Simulation summary

When cubic Sn5C3 [P-43m, no. 215] is calculated with PBEsol, the K_0 is 91 GPa.
We ran HSE06@PBE on anti-K2NiF4-type Ca4P2O (+2.25% shear strain between [001] and [110]) and found that its calculated VBM–CBM gap is 2.2 eV.
When monoclinic Zr3TiO6Se2 [Pm, no. 6] (at 6 GPa) is calculated with SCAN, the m_e* is 2.42 m_0.
We ran PBE on orthorhombic Al2B2N3Sb [Amm2, no. 38] and found that its V/N is 15 Å^3/atom.